{"formula": "Au₂SiS₃", "sg": "Pnnm", "xc": "r²SCAN+rVV10 shifted to the HSE06 gap", "long-wavelength limit of the optical refractive index n∞": 2.53, "ε∞": 6.40, "index of refraction at 589 nm": 2.72, "optical anisotropy Δn in the long-wavelength limit": 0.198, "birefringence at 589 nm": 0.144, "optical absorption edge at 1 μm⁻¹ (direct transitions only) [eV]": 2.60}
{"formula": "MnMgRbTe₃", "sg": "P2₁/m", "xc": "r²SCAN+rVV10 shifted to the HSE06 gap", "long-wavelength limit of the optical refractive index n∞": 3.00, "ε∞": 8.98, "index of refraction at 589 nm": 2.35, "optical anisotropy Δn in the long-wavelength limit": 1.149, "birefringence at 589 nm": 0.342, "optical absorption edge at 1 μm⁻¹ (direct transitions only) [eV]": 0.77}
{"formula": "PbNaCs₂F₆", "sg": "Fm3̄m", "xc": "r²SCAN shifted to the HSE06 gap", "long-wavelength limit of the optical refractive index n∞": 1.71, "ε∞": 2.93, "index of refraction at 589 nm": 1.48, "optical absorption edge at 1 μm⁻¹ (direct transitions only) [eV]": 1.54, "calculated E_onset − Eg [eV]": 0.27, "optical absorption edge at 10 μm⁻¹ (direct transitions only) [eV]": 1.54}
{"formula": "CuSrTeO₆", "sg": "P312", "xc": "r²SCAN shifted to the HSE06 gap", "long-wavelength limit of the optical refractive index n∞": 2.42, "ε∞": 5.84, "index of refraction at 589 nm": 2.93, "optical anisotropy Δn in the long-wavelength limit": 0.504, "birefringence at 589 nm": 1.051, "optical absorption edge at 1 μm⁻¹ (direct transitions only) [eV]": 1.75}
{"formula": "TlPb2InBr6", "sg": "R3", "xc": "r²SCAN shifted to the HSE06 gap + spin-orbit coupling", "long-wavelength limit of the optical refractive index n∞": 2.23, "ε∞": 4.99, "index of refraction at 589 nm": 2.42, "optical anisotropy Δn in the long-wavelength limit": 0.083, "birefringence at 589 nm": 0.110, "optical absorption edge at 1 μm⁻¹ (direct transitions only) [eV]": 2.54}
{"formula": "Rb3Mn2F7", "sg": "I4/mmm", "xc": "r²SCAN+U shifted to the HSE06 gap", "long-wavelength limit of the optical refractive index n∞": 1.48, "ε∞": 2.20, "index of refraction at 589 nm": 1.49, "optical anisotropy Δn in the long-wavelength limit": 0.001, "birefringence at 589 nm": 0.001, "Abbe number Vd": 80}
{"formula": "ZrN₂I₄", "sg": "P1̄", "xc": "r²SCAN+rVV10 shifted to the HSE06 gap", "long-wavelength limit of the optical refractive index n∞": 2.30, "ε∞": 5.30, "index of refraction at 589 nm": 2.55, "optical anisotropy Δn in the long-wavelength limit": 0.286, "birefringence at 589 nm": 0.601, "optical absorption edge at 1 μm⁻¹ (direct transitions only) [eV]": 1.15}
{"formula": "TlK₅Cl₆", "sg": "C2/m", "xc": "r²SCAN+rVV10 shifted to the HSE06 gap", "long-wavelength limit of the optical refractive index n∞": 1.64, "ε∞": 2.70, "index of refraction at 589 nm": 1.67, "optical anisotropy Δn in the long-wavelength limit": 0.000, "birefringence at 589 nm": 0.001, "Abbe number Vd": 34}
{"formula": "BiGaRh₂Nb₂", "sg": "I4̄2d", "xc": "r²SCAN shifted to the HSE06 gap", "long-wavelength limit of the optical refractive index n∞": 4.54, "ε∞": 20.6, "index of refraction at 589 nm": 6.26, "optical anisotropy Δn in the long-wavelength limit": 0.002, "birefringence at 589 nm": 0.509, "optical absorption edge at 1 μm⁻¹ (direct transitions only) [eV]": 1.36}
{"formula": "YAgNa₂F₆", "sg": "P2₁/c", "xc": "r²SCAN shifted to the HSE06 gap", "long-wavelength limit of the optical refractive index n∞": 1.46, "ε∞": 2.12, "index of refraction at 589 nm": 1.47, "optical anisotropy Δn in the long-wavelength limit": 0.011, "birefringence at 589 nm": 0.012, "Abbe number Vd": 71}
{"formula": "TlNa₂AsCl₆", "sg": "R3", "xc": "r²SCAN+rVV10 shifted to the HSE06 gap", "long-wavelength limit of the optical refractive index n∞": 1.98, "ε∞": 3.92, "index of refraction at 589 nm": 2.07, "optical anisotropy Δn in the long-wavelength limit": 0.005, "birefringence at 589 nm": 0.006, "Abbe number Vd": 15}
{"formula": "VNa₂Br₂Cl₂", "sg": "Cmmm", "xc": "r²SCAN+U+rVV10 shifted to the HSE06 gap", "long-wavelength limit of the optical refractive index n∞": 1.72, "ε∞": 2.96, "index of refraction at 589 nm": 1.75, "optical anisotropy Δn in the long-wavelength limit": 0.035, "birefringence at 589 nm": 0.041, "Abbe number Vd": 40}